Calculated properties

amorphous In-Ga oxide (In:Ga = 1:2), O atom (bonded to 3 In; to 3 In and 1 Ga without the defect; 2.59 Å from the defect) at interstitial H (charge -1; as a hydroxyl; nearest metals Ga at 2.3 Å, In at 2.5 Å, In at 2.5 Å, In at 2.8 Å and Ga at 3.1 Å) by LAK on r²SCAN geometries (remark: such values missed their lab check; a learned potential made the glass; metals trap two of the electrons, and in HSE06 such forms are almost never as stable as charge +1; includes a lasting rearrangement of the glass) -> ¹⁷O C_Q 4.43 MHz
InGaZnO4 (amorphous, surface OH: 6.9 nm⁻²), band of the twist of SiH2 bonded to N and O (one mode per cell) at the reacting site before the step O-H* + O-SiH2(NEt2)* → (O)2SiH2* + HNEt2 (earlier: SiH2(NEt2)2 binds at O-H and loses NEt2 as HNEt2), 1.2 nm² cell by GGA-PBEsol (remark: such values missed their lab check in r2SCAN+rVV10; one small patch, and a learned potential made the glass) -> harmonic frequency ω 797 cm⁻¹
diamond cubic Si (space group Fd-3m), B on Si's site next to interstitial Fe, net spin 4 μB at charge +1 and 3 μB at charge 0 by DD-r²SCAN (remark: the carrier changes its orbital on the way; such barriers missed their lab check, and real ones can be far lower) -> classical hole-capture energy barrier from the crossing of the configuration-coordinate curves, initial charge 0 0.01 eV, Marcus activation energy for hole capture by the defect in charge state 0 0.01 eV
Si-site vacancy with H added, near the interface of SiO2 on the polar faces of 4H-SiC, 0.7 Å into the 4H-SiC from interface 1, the Si face, (0001), of 4H-SiC against SiO2 by TASK (remark: one site in one model; shallow levels aren't counted; the passivant doesn't stay bonded at the defect; the defect moves or rebonds away from this site; includes a wider rearrangement of the stack; its depth differs with its charge; a broken-symmetry spin state) -> stable charge state q at E_F = E_V (4H-SiC) 3 e, stable charge state at the CBM of 4H-SiC -3 e
F-43m phase of BAs with Mg-for-B substitution at 3.12% of the B positions (doping level 1.1×10²¹ cm⁻³), periodic array of neutral dopants, at the undoped r2SCAN lattice, no spin-orbit coupling by LAK on r²SCAN geometries (remark: not checked against measurements) -> Fermi level position below the valence band maximum 0.298 eV, E_CBM − E_F 1.809 eV
2H-MoS2 (space group P63/mmc) with Br replacing 1% of the S atoms (3.7×10²⁰ cm⁻³), bulk layered crystal, periodic array of neutral dopants, at the undoped r2SCAN+rVV10 lattice, site symmetry m, no spin-orbit coupling by TASK on r²SCAN+rVV10 geometries (remark: not checked against measurements; the band edge that is followed isn't the host's outermost in this method) -> calculated undoped host band gap 1.226 eV
N replacing O near the interface of an amorphous SiO2 layer on amorphous InGaZnO4, 2.5 Å into the amorphous InGaZnO4 from interface 1, at a site bonded to 1 Ga + 1 In + 1 Zn, Fermi level at the VBM of amorphous InGaZnO4, against N2 molecules and O2 molecules by r²SCAN (remark: one site in one model; a nearby site is lower; a lower state of another sort isn't counted; includes a wider rearrangement of the stack; not converged with the cell's size; an unsure charge correction; not checked against measurements) -> formation energy for a defect charge of +4 1.49 eV
thermal ALD of MoSi2 on Si-terminated hexagonal MoSi2(10-11) from MoBr4, then SiH3CH3, doses: 10 Pa for 2 s then 100 Pa for 10 s, with 5 s purges by a mean-field microkinetic model on RPBE//rev-vdW-DF2 (worse than guessing on published processes) (remark: this model missed its lab check; growth from the precursor alone may be false; some by-products' volatility is assumed; saturation is unsure, as dense layers rebuild the surface; no growth of MoSi2; that may be false, as this functional puts deposition too far uphill) -> net number of Mo atoms deposited per unit area per cycle at 100 °C 0.00 atoms/nm², net number of Si atoms deposited per unit area per cycle at 100 °C 0.00 atoms/nm², net number of Mo atoms deposited per unit area per cycle at 300 °C -0.019 atoms/nm², net number of Si atoms deposited per unit area per cycle at 300 °C -0.038 atoms/nm²
(101)-oriented alpha-cristobalite SiO2 with 4.9 Q3 Si-OH surface sites per nm², band of the C-O stretch of O bonded to C and Hf (mixed with the Hf-O stretch of O bonded to C and Hf; one mode per cell) at the reacting site after the step O-HfCl3* + tBuOH → O-HfCl2(OtBu)* + HCl (earlier: HfCl4 binds at O-H and loses Cl as HCl), 1.6 nm² cell by r²SCAN+rVV10 (remark: the product may have lower forms) -> mean bond distance of the stretching bonds 1.454 Å, longitudinal interatomic force constant (Cartesian IFC) of the bond 11.6 eV/Å², relative contribution of the named vibration to the band 55 %
a-Ta2O5 functionalized with OH at 4.7 groups/nm², N atom (in C8H24N4Ta; bonded to 2 C and Ta; accepting an H bond from O; one of 4 alike) of the adsorbed product of the step O-H* + Ta(NMe2)5 → O-Ta(NMe2)4* + HNMe2, coverage 0.79 per nm² by HSE06 ΔSCF on r²SCAN+rVV10 geometries (remark: not checked against measurements; one small patch, and a learned potential made the glass; the surface is metastable, as it has a lower form; the product may have lower forms) -> ΔBE(N 1s) referenced to N with 2 C neighbors and one Ta neighbor in gaseous Ta(NMe2)5, 5-atom average -0.59 eV
amorphous In2O3, In atom (with a share of the trapped electrons; neighbours O at 2.10, 2.16, 2.16 and 2.58 Å; nearest metal In at 2.75 Å; 3.05 Å from the defect) at interstitial H (charge -1; as a hydroxyl; nearest metals In at 2.6 Å, In at 2.7 Å, In at 2.7 Å, In at 2.9 Å and In at 2.9 Å) by LAK on r²SCAN geometries (remark: such values missed their lab check, which had only other elements; a learned potential made the glass; metals trap two of the electrons, and in HSE06 such forms are almost never as stable as charge +1; includes a lasting rearrangement of the glass) -> ¹¹⁵In quadrupolar coupling constant C_Q -280 MHz, asymmetry parameter of the nuclear quadrupole interaction 0.42
sapphire (Al2O3), C(O)-Zn(Al) associate, charge 0, spin 1/2, about C1 symmetry, nucleus: Al with 5 O at 1.87 to 1.98 Å and 1 C at 1.94 Å, 1.94 Å from the atom with the most spin by DD-PBE0 on HSE06 geometries (remark: this charge is never the stable one; the isotropic part lacks core polarization) -> a_iso(²⁷Al) -39.2 MHz, axial part b of the aluminum-27 hyperfine interaction (A∥ = A_iso + 2b) -0.52 MHz
SiH3N(CH3)2* → N(CH3)2* + SiH3* over CoSi(100) terminated by Co and Si, CH2CHCH2 precoverage 3.4 nm⁻², 1.17 nm² cell by harmonic transition-state theory on rev-vdW-DF2 (remark: this method missed its lab check on clean surfaces' barriers; the layer rearranges into a higher form than its reference, and a lower one may exist; only an estimate, as no saddle converged; may be too fast, as any rise to the separated fragments isn't counted) -> log10 γ (reaction probability per gas-phase collision with the surface, no blocking by the layer, 300 °C) -12.5
homogeneous gas-phase protolytic reaction between SnCl2 and HI producing SnClI and HCl by transition-state theory with Eckart tunneling on PW6B95-D3(BJ)//ωB97X-D3(BJ) (remark: the same calculation in ωB97M-V missed its lab check on rates; overstated, as the saddle lies below the reactants) -> base-10 logarithm of the limiting high-pressure rate constant k_∞ in cm³ molecule⁻¹ s⁻¹ at 100 °C -11.5, base-10 logarithm of the limiting high-pressure rate constant k_∞ in cm³ molecule⁻¹ s⁻¹ at 200 °C -11.8, base-10 logarithm of the limiting high-pressure rate constant k_∞ in cm³ molecule⁻¹ s⁻¹ at 300 °C -12.0, base-10 logarithm of the limiting high-pressure rate constant k_∞ in cm³ molecule⁻¹ s⁻¹ at 400 °C -12.1
vapor-phase conversion of SiHCl3 and SiF4 into SiHCl2F and SiClF3 by exchange of ligands by ωB97X-D3(BJ) -> entropy change from separated reactants to the transition state on the singlet potential energy surface at 298 K and 1 bar -159.2 J/(mol K), ZPE contribution to ΔH‡ relative to the separated reactants on the singlet surface 1.6 kJ mol⁻¹
amorphous phase of In-Ga-Zn-O with 1:1:4 cation stoichiometry, O atom (neighbours Ga at 1.91 Å (which has 4 O), Ga at 1.98 Å (4 O), Zn at 2.03 Å (4 O), In at 2.29 Å (5 O); 3.05 Å from the defect) at an O vacancy (charge +2; the missing O was bonded to 2 In and 2 Zn; nearest metals Zn at 2.2 Å, Zn at 2.2 Å, Ga at 2.7 Å, In at 2.8 Å and In at 2.9 Å) by LAK ΔSCF on r²SCAN geometries (remark: not checked against measurements; a learned potential made the glass; without the cell's charged background, about 0.2 eV higher per unit of positive charge) -> E_B(O 1s) − ⟨E_B(O 1s, defect-free film)⟩ 0.82 eV
bare AlN(10-10), ordered monolayer of the carboxylic acid C19H38O2 (R-COOH → RCOO* + H*, R = octadecyl, H* on a surface anion), 2.59 molecules per nm², 2 per cell by r²SCAN+rVV10 on rev-vdW-DF2 geometries (remark: this kind of calculation missed its lab check; such changes were mostly too negative) -> coating-induced vacuum level shift without band bending -1.44 eV
adsorbed Nb monomer on the clean (001) surface of beta-Mo2N, unreacted with the surface by RPBE (remark: the same calculation in r2SCAN+rVV10 missed its lab check) -> binding energy relative to the free atom (positive = bound) 4.60 eV
single Ta adatom at a type-A step edge (square microfacet) of Au(111) by r²SCAN+rVV10 (remark: this method missed its lab check on metal adatoms; one such structure, met by chance) -> adsorption energy from the free atom, once it has entered or rearranged the surface -7.993 eV
homogeneous gas-phase protolytic reaction between RhH2Cl and H2 producing RhH3 and HCl by PBE0-D3(BJ)//ωB97X-D3(BJ) (remark: the same calculation in ωB97M-V missed its lab check on transition metals' reaction enthalpies) -> ΔH_rxn at 298 K 22.2 kJ mol⁻¹
GaN, As(N)-N(i) associate, net spin 1 μB at charge 0 and 0 μB at charge -1 by HISS + one-dimensional multiphonon theory with HSE06 coupling (remark: the pair isn't bound at some charges; such values missed their lab check badly, and real capture can be far faster) -> electron trapping cross-section at 300 K, direct multiphonon mechanism, trap charge 0 before capture 3.5e-16 cm²
monoclinic ZrO2 (space group #14), Ge(Zr)-Si(Zr) associate, charge 0, atom: Si with 4 O at 1.65 to 1.71 Å, part of the defect by PBEsol ΔSCF on r²SCAN geometries (remark: such values missed their lab check; the frozen core may make Si's shifts 10 to 20% too large) -> Si 2p BE shift referenced to the silicon-on-zirconium defect with charge 0 -0.17 eV
an O vacancy with added Cl near the interface of amorphous ZrO2 on amorphous Al2O3, 0.1 Å into the amorphous Al2O3 from interface 1 by HISS (remark: one site in one model; the glass itself may hold the carrier; the same calculation in HSE06 missed its lab check) -> thermodynamic charge-state transition energy (0/-1) measured from the valence band top of amorphous ZrO2 5.73 eV
Ti2AlN (space group #194), vacancy-mediated platinum diffusion, on Al's site, paired with a vacancy of Al by RPBE on r²SCAN geometries (remark: not checked against measurements) -> solute–vacancy binding energy (positive = attractive) 0.03 eV
reaction acac* → CH3CCHC(CH3)O* + O* on Al/Cu-terminated θ-CuAl2(101), acac: acetylacetonate by harmonic transition-state theory on RPBE//rev-vdW-DF2 -> log10(k_f/s⁻¹) at 200 °C 0.3, log10(k_f/s⁻¹) at 300 °C 2.3, log10(k_f/s⁻¹) at 400 °C 3.6
F in a subsurface interstitial site below the Si-terminated (021) surface of C49-TiSi2, axes a < c < b, the most weakly bound atom of an adsorbed layer of 4.9 F atoms/nm² (4 per cell), with the others left on the surface, most stable site 2.37 to 4.73 Å deep by RPBE on rescaled rev-vdW-DF2 geometries (remark: the same calculation in rev-vdW-DF2 missed its lab check on pure metals; the real surface would probably be partly covered by its own adatoms) -> energy relative to the F adatom 4.23 eV
decomposition of surface-bound MoCl5 to surface-bound MoCl4 and Cl on Mo(321) already carrying 7.2 Cl adatoms per nm², 1.11 nm² cell by optB88-vdW//rev-vdW-DF2 (remark: this method puts whole depositions too far uphill; the layer rearranges into a higher form than its reference, and a lower one may exist; an adsorbed state may be short-lived; it may split as it lands) -> reaction energy at infinite separation of the adsorbed species -1.79 eV
amorphous In-Ga oxide (In:Ga = 1:5), O atom (neighbours Ga at 1.87 Å (which has 5 O), Ga at 1.94 Å (5 O), In at 2.08 Å (5 O)), defect-free, quenched sample 6, 1 eV broadening, energy scale calibrated to ZnO's measured peak by r²SCAN with half a core hole (remark: such values missed their lab check; a learned potential made the glass) -> leading-edge position of the O K-edge XAS at σ_abs = 0.25 Mb 531.72 eV, O K-edge XAS intensity-weighted average energy (IWAE, 528–548 eV) 539.28 eV, E_peak (O K-edge XAS, peak 1 of 4) 533.5 eV, absorption peak position E_peak at the O K edge (peak 2 of 4) 536.9 eV, O K-edge XANES peak position (peak 3 of 4) 538.9 eV, position of the 4th of 4 absorption peaks at the O K edge 541.0 eV
H:Si(001)-2×1, reaction Ga(CH3)3(g) + H* → Ga(CH3)2* + CH4(g) (exchange with a surface group; the two bonds swap partners) at a surface Ge atom next to Si, 2.36 nm² cell by r²SCAN+rVV10 (remark: not checked against measurements) -> initial-state adsorption energy ΔE_ads (negative if energetically favourable) -0.46 eV, E_rxn (non-interacting reactants to non-interacting products) -1.14 eV, reaction energy from isolated reactants to adsorbed products (before desorption) -1.33 eV, volatile by-product desorption energy 0.18 eV
amorphous Ga-Zn-O with Ga:Zn = 1:2, O atom (neighbours Ga at 1.84 Å (which has 4 O), Zn at 1.92 Å (4 O), Zn at 1.92 Å (4 O)), defect-free, quenched sample 6 by r²SCAN (remark: not checked against measurements; a learned potential made the glass) -> initial-state O 1s core-level binding energy shift relative to the O average in the defect-free film -0.41 eV
excess Co atom in non-crystalline LaAlO3, charge 0, mean over cells by r²SCAN+rVV10 on r²SCAN geometries (remark: not checked against measurements; a learned potential made the glass) -> migration energy barrier to a distance of 10 Å, referenced to the lowest site 1.51 eV
Si3H8* → SiH3SiH2* + SiH3* on Ni-precovered, Si-terminated NiSi2(111) (15.6 Ni/nm²), 1.15 nm² cell by r²SCAN+rVV10//rev-vdW-DF2 (remark: the same calculation in rev-vdW-DF2 missed its lab check on clean surfaces' barriers; the barrier may be far too high, as the path may not begin at the reactant's lowest pose; the saddle is mainly another motion than the bond's breaking; it binds differently on the clean surface) -> ΔE_a,app (covered − clean), with gas-phase reference states -3.53 eV